{"compound": "NbVSi2", "space_group": "No. 65", "method": "LAK", "total density of states (TDOS) at E_F [states/eV per atom]": 0.588, "average Fermi velocity [10⁵ m/s]": 5.400}
{"compound": "MoFeNi", "space_group": "P3m1", "method": "EAM (force field)", "cell volume per atom [Å³/atom]": 13.5}